Computed values

B on Si's site near the interface of HfO2 on Si(001), 3.1 Å into the Si from interface 1, the upper (001) face of Si against HfO2
functional: HISS
remark: one site in one model; shallow levels aren't counted
charge state of lowest formation energy with EF at the silicon valence band edge: 0.00 e
thermodynamically stable charge state for EF at the Si CBM: -1 e

fully H-passivated, Si-terminated 4H-SiC(0001), one H per top Si, recoil ejection of SiH from the surface, kick 50° from the outward normal at a random open azimuth to the group SiH as a whole, which has 3 Si-C bonds to the surface and whose Si lies 1.49 Å below the highest atom, 0.98 nm² cell at 0 K, one trajectory after a recoil of 14.91 eV
functional: r²SCAN molecular dynamics
force pulling the SiH fragment back toward the surface at 8.36 fs: 2.46 eV/Å
force pulling the SiH fragment back toward the surface at 17.41 fs: 3.95 eV/Å
force pulling the SiH fragment back toward the surface at 29.84 fs: 1.44 eV/Å
force pulling the SiH fragment back toward the surface at 43.39 fs: 1.13 eV/Å
force pulling the SiH fragment back toward the surface at 59.97 fs: 0.30 eV/Å
force pulling the SiH fragment back toward the surface at 78.38 fs: 1.12 eV/Å

an antiparallel bilayer of CdI2-type ZnCl2 on GaS in AbbA CbA stacking, sites lettered from the bottom, anions in capitals, strained to a common lattice
functional: r²SCAN+rVV10
remark: not checked against measurements
stacking energy relative to AbbA BaC: 1.84 meV per unit cell
interlayer gap Δz between the interfacial atomic planes: 3.160 angstrom
electrostatic potential difference (vacuum above minus vacuum below): 83.5 mV
interlayer shear mode (SM) frequency for rigid layers: 16.3 cm⁻¹
rigid-layer breathing mode frequency: 32.2 cm⁻¹
electron transfer from the bottom layer to the top layer: -2.11 ×10¹² cm⁻²

clean (010) surface of β-Ga2O3, surface O atom (bonded to H and 2 Ga; level with the adsorbate-free surface's top heavy atom) beside the adsorbed product of the step H2O → OH* + H* (H2O dissociates at a bond to H), coverage 0.73 per nm²
functional: PBEsol ΔSCF on r²SCAN+rVV10 geometries
remark: its lab check passed, but had no case like this; the surface is metastable, as it has a lower form; the product may have lower forms
O 1s BE (vs. E_vac of the adsorbate-free surface, one-point calibration to experiment): 538.56 eV
O 1s binding energy shift relative to the substrate peak: 2.14 eV

the reaction CC(O)CO* → CCO* + CO* on Ir(100)
functional: RPBE//rev-vdW-DF2
remark: not checked against measurements
ΔrE for separately adsorbed species: -1.63 eV

the reaction SiH3N(CH3)2* → SiH2N(CH3)2* + H* on Si-terminated CoSi2(111) precovered with 3.4 (EtCp) per nm², 1.49 nm² cell
functional: harmonic transition-state theory on r²SCAN+rVV10//rev-vdW-DF2
remark: the same calculation in rev-vdW-DF2 missed its lab check on clean surfaces' barriers; the layer has a lower arrangement that the search missed; the barrier may be too high, as the path starts above the reactants' lowest state; may be too fast, as any rise to the separated fragments isn't counted
log10(k1/s⁻¹), forward step, T = 200 °C: -7.5
log10(k1/s⁻¹), forward step, T = 300 °C: -4.4
log10(k1/s⁻¹), forward step, T = 400 °C: -2.3
log10 γ (reaction probability per gas-phase collision with the surface, no blocking by the layer, 300 °C): -17.3

amorphous GaZnO_x (Ga/Zn = 1/1), O atom (bonded to 1 Ga and 3 Zn at 1.86 to 2.22 Å), defect-free, quenched sample 3
functional: r²SCAN with semicore states
remark: such values missed their lab check; a learned potential made the glass
¹⁷O quadrupole coupling C_Q (eQV_zz/h): 3.54 MHz

gaseous Mn(CF3)(CO)5⁺, doublet, cation of: pentacarbonyl(trifluoromethyl)manganese
functional: ωB97X-D3(BJ)
zero-point energy EZP: 1.504 eV

non-crystalline In–Ga–Zn oxide with [In]:[Ga]:[Zn] = 2:1:3, Zn atom (bonded to 4 O; 2.98 Å from the defect) at an O vacancy with one H 2.2 Å away (charge -1; as H on metal; the missing O was bonded to 1 Ga and 2 Zn; the metals nearest to the vacant site are In at 1.6 Å, In at 1.8 Å, Ga at 2.5 Å, Zn at 2.6 Å and Zn at 3.2 Å)
functional: r²SCAN
remark: such values missed their lab check; a learned potential made the glass; the structure isn't a minimum in HSE06; metals trap two of the electrons, and in HSE06 such forms are almost never as stable as charge +1; includes a lasting rearrangement of the glass
C_Q (e²qQ/h) of ⁶⁷Zn: 23.4 MHz
η (EFG): 0.14

single Mg adatom at a close-packed step on vicinal W(110)
functional: GGA-PBEsol
remark: the same calculation in r2SCAN+rVV10 missed its lab check on barriers
upper-terrace diffusion barrier (hopping): 0.244 eV
activation energy for adatom hopping along the foot of the step: 0.268 eV
step-descent barrier by hopping, from the upper step edge: 0.578 eV
ES barrier for descent by hopping, E_saddle(step) − E_saddle(terrace): 0.430 eV

cubic scandium trialuminide [Pm-3m], vacancy-mediated migration of Os, on Al's site, paired with a vacancy of Al, rich limits set by the pure elements or spontaneous vacancies, ignoring other compounds
functional: r²SCAN
remark: this method missed its lab check; diffusion in real samples may be far faster
activation energy for diffusion including vacancy formation in the aluminum-rich limit: 3.86 eV
activation energy for diffusion including vacancy formation in the scandium-rich limit: 3.21 eV

Cl diffusion in bulk fcc Rh
functional: r²SCAN
remark: this method missed its lab check
diffusion activation energy Q, including any defect formation: 2.73 eV